Computed values

compound	space group	functional	bulk modulus [GPa]	experimental value
C₂Tl₂Y₃	#166	r2SCAN meta-GGA	62	-
CaRu₄Ta₃	#229	r2SCAN meta-GGA	226	-
Ir₅MoPt₃	#132	r2SCAN meta-GGA	323	-
NbO₅V	#85	r2SCAN meta-GGA	42	-
Ni4Cu2Be3Si3	I4/mmm	r2SCAN meta-GGA	194	-
Pd6Hg2Sb	Cmmm	r2SCAN meta-GGA	140	-
ZnB6N6	Pmm2	r2SCAN meta-GGA	103	-
chalcopyrite P₂SnZn	-	r²SCAN+rVV10	76	bulk modulus 69.4 GPa (chalcopyrite, 298 K)
As₄BaRu₄Y	#123	r2SCAN meta-GGA	104	-
RbS₃₂Sc₁₃Ti₆	#2	r²SCAN+rVV10	40	-
Al₂Ba₈Si₃₅Zn₉	#146	r2SCAN meta-GGA	70	-
ordered MnCoNiSn₀.₅Ge₀.₅	#38	r2SCAN meta-GGA	156	-
O₅SrTlV	#15	r2SCAN meta-GGA	83	-
Bi₃CsTe₂Y₄	#166	r²SCAN+rVV10	45	-
DyPt3Si2	C2/m	r2SCAN meta-GGA	180	-
O₅SbV	#2	r2SCAN meta-GGA	61	-